First-principles data

compound; symmetry; system; method; remark; result
bcc Na; -; (111) surface plane, d_slab = 4.8 Å; mBEEF; doubtful; electronic density of states near the Fermi level (within about 0.2 eV) 0.549 states/eV per atom
I1 S1 Sb1; C2/m; selenium-for-iodine substitution (Se_I), substituted fraction x = 1/12; r2SCAN+D3(BJ); -; energy of substitution 1.5 eV
Zr3AlC2 MAX phase; -; bismuth-for-zirconium substitution (Bi_Zr) (6-fold site), substituted fraction x = 1/18; LDA; -; electronic density of states near the Fermi level (within about 0.4 eV) 0.345 states/eV per atom
Na4BaAs2; R-3m; -; r2SCAN+D3(BJ); -; "theoretical largest eigenvalue gap in the neighborhood of the Fermi level 1.139 eV; theoretical gap between the highest occupied and lowest unoccupied levels 1.139 eV"
intermetallic AgCu; P4/mmm; (110) surface plane, d_slab = 4.1 Å; HSE06; doubtful: it includes the strain energy of another functional's geometry; surface energy per unit area 1.0 J/m2
CuMnBiSe3 (copper manganese bismuth selenide); P21/m; (010) surface plane, d_slab = 3.9 Å; HSE06; "not the ground state; doubtful: it includes the strain energy of another functional's geometry"; surface energy per unit area 0.1 J/m2
L12 Fe3Ni; -; (111) surface plane, d_slab = 4.0 Å; EAM (force field); -; surface energy per unit area 1.6 J/m2
Cs2ReFBr5; I4mm; -; r2SCAN; not the ground state; cell volume per atom 34 Å^3/atom
intermetallic URhSn; P-62m; -; PBEsol; -; total magnetic moment per atom 0.7 μB per atom
intermetallic MgScNi; P31m; -; r2SCAN+rVV10; -; electronic density of states near the Fermi level (within about 0.4 eV) 0.782 states/eV per atom
intermetallic ZrNi2Zn3; P6/mmm; neutral zirconium on the zinc site (Zr_Zn), calculated in a cell of 36 atoms; PBEsol; -; electronic density of states near the Fermi level (within about 0.4 eV) 0.562 states/eV per atom
Au2 Ba8 P2 S2 Se1 Te1; Pm; -; PBEsol; -; formation energy from the elements -1.4 eV/atom